Calculated properties

PBEsol predicts that TiSi₃O₈ in P2/m, no. 10 (+1.5% biaxial strain in the (001) plane) (remark: doubtful) has an effective mass of electrons of 1.10 m0.
MVS predicts that C₆H₄S₄ in P1̄, no. 2 (at 4.5 GPa) (remark: doubtful) has an effective mass of electrons of 1.92 m0.
PBEsol gives Ba₂PbSn₂O₇ in I4/mmm, no. 139 (at 10 GPa) an effective mass of electrons of 0.58 m0.
HSE06+D3 predicts that C₃IN in P2₁/m, no. 11 (at 3 GPa) has an effective mass of electrons of 0.63 m0.
r²SCAN predicts that NaInS2 in I-42d has an effective mass of electrons of 0.30 m0.
HSE06+D3 gives C10H6Cl2N2S2 in P-1 an effective mass of electrons of 1.05 m0.
HLE16 gives CdZnSnO₄ in P2/m, no. 10 an effective mass of electrons of 0.26 m0.
mBJ gives Sn3HfO8 in C222 an effective mass of electrons of 0.41 m0.
rVV10 predicts that C₂N₄O₄S₃ in C2/c, no. 15 (-3% biaxial strain in the (001) plane) has an effective mass of electrons of 2.48 m0.
r²SCAN gives Rb₂TeSeS₄ in P1, no. 1 (+2.4% uniaxial strain along [001], other dimensions held) an effective mass of electrons of 0.76 m0.
r²SCAN predicts that SrB₂PtO₆ in R3̄, no. 148 (-2.4% biaxial strain in the (0001) plane) has an effective mass of electrons of 2.28 m0.
PBEsol gives CdZnSiO₄ in P2/m, no. 10 an effective mass of electrons of 0.24 m0.
HSE06+D3(BJ) gives CuC₂N₃ in Cmcm, no. 63 (+2.4% shear strain between [001] and [100]) an effective mass of electrons of 0.38 m0.
HISS predicts that LiSc₂BiO₆ in R3, no. 146 has an effective mass of electrons of 0.83 m0.
PBEsol predicts that CaCd₂S₃ in C2/m, no. 12 has an effective mass of electrons of 0.42 m0.
AM05 gives MgBeZn₂Te₄ in P3m1, no. 156 an effective mass of electrons of 0.14 m0.
r²SCAN gives Cs₂InI₅ in P4/mmm, no. 123 an effective mass of electrons of 0.43 m0.
PBEsol gives cubic double perovskite Sr2WCdO6 in Fm-3m an effective mass of electrons of 2.11 m0.
HSE06+D3(BJ) gives C₆H₂F₄O₂ in P2₁/c, no. 14 (+3% biaxial strain in the (010) plane) an effective mass of electrons of 0.62 m0.
BLYP+D3 gives C₁₂H₈O₄S₄ in C222₁, no. 20 (+2.4% biaxial strain in the (001) plane, other dimensions held) an effective mass of electrons of 2.08 m0.
r²SCAN+D3(BJ)-ATM gives C₂N₂S₂Se in Pnma, no. 62 an effective mass of electrons of 0.79 m0.
r²SCAN gives Ga₂B₂P₃Sb in R3m, no. 160 an effective mass of electrons of 0.23 m0.
WC gives CsVCl₆ in F4̄3m, no. 216 an effective mass of electrons of 3.16 m0.
r²SCAN gives Ga₅AlP₂Sb₄ in C2, no. 5 an effective mass of electrons of 0.08 m0.
PBEsol gives epsilon-In₂S₃ (+1% uniaxial strain along [11-20]) an effective mass of electrons of 0.07 m0.
PBEsol+D3 gives ZnAs₂Te in R3m, no. 160 an effective mass of electrons of 0.19 m0.
vdW-DF3-opt1 predicts that C2H4P4 in Cc (at 3 GPa) has an effective mass of electrons of 0.57 m0.
r²SCAN gives In₂GaP₂As in Cm, no. 8 an effective mass of electrons of 0.07 m0.
HSE06 predicts that Cs₂BaCd₂S₄ in C2/m, no. 12 has an effective mass of electrons of 0.31 m0.
HISS+SOC predicts that Rb₂TiWN₄ in I4̄, no. 82 (+2% biaxial strain in the (001) plane, other dimensions held) has an effective mass of electrons of 0.54 m0.
TASK gives Al₂TeO₆ in P3̄1m, no. 162 an effective mass of electrons of 0.41 m0.
PBEsol predicts that RbMgIrCl₆ in P312, no. 149 (remark: doubtful) has an effective mass of electrons of 5.38 m0.